First-principles data

hydroxyl-covered (1̄11) face of monoclinic-phase HfO₂ with 2.3 singly coordinated and 2.3 bridging OH species per nm², full inhibitor layer of butanethiol (bound by BuSH + OH* → C4H9S* + H2O), lateral cell area 1.31 nm², 3.8 molecules per square nanometre
functional: r2SCAN+rVV10
remark: the full layer is unfavourable at 200 °C and 100 Pa
widest pinhole diameter upon removal of the most weakly adsorbed molecule: 2.8 Å
fractional coverage based on van der Waals radii: 0.94
maximum gap diameter, d_max: 2.1 Å
average height of each molecule's highest atom above the surface: 4.6 Å